Calculated properties

Task: estimate the ωB97X-D3(BJ) result for the transition state of the gas-phase protolysis Rh(cod)Cp + HCOOH → Rh(HCOO)(cod) + CpH (singlet path; cod: 1,5-cyclooctadiene).
Answer: d(Rh–C) of the breaking bond 2.32 Å, Mayer bond order of the breaking Rh–C bond 0.71, d(H–O) of the breaking bond 1.24 Å, Mayer bond order of the breaking H–O bond 0.44, Rh-O distance (forming bond) 2.13 Å and forming-bond Rh-O Mayer BO 0.28

Task: estimate the ωB97M-V//ωB97X-D3(BJ) result for the gas-phase DEA reaction SiF(OSiH3) + e⁻ → Si(OSiH3)⁻ + F (remark: not checked against measurements).
Answer: thermochemical onset at 0 K 5.96 eV

Task: estimate the r²SCAN+rVV10 result for the reaction [C6H17N2Si]* + RuCp2 → C5H5* + [C6H17N2Si]Ru(C5H5)* (RuCp2 = bis(cyclopentadienyl)ruthenium) at a full inhibitor layer of bis(dimethylamino)dimethylsilane (bound by SiMe2(NMe2)2 → SiC6H17N2* + ½ H2; 1.9 per nm²) on Ru(0001) (clean surface) (1.57 nm² surface unit cell) (remark: an unconfirmed saddle).
Answer: QTAIM charge of the reacting N atom at the transition state -1.48 e

Q: What does non-spin-polarized r²SCAN+rVV10//rev-vdW-DF2 give for the reaction H2O* + I* → HI* + OH* on the Mo(111) surface (remark: the same calculation in rev-vdW-DF2 missed its lab check; these minima needn't be the lowest)?
A: The ΔE‡_fwd relative to the local minimum adjoining the TS on the reactant side is 1.727 eV and the reverse activation energy relative to the adjacent product-side local minimum is 0.043 eV.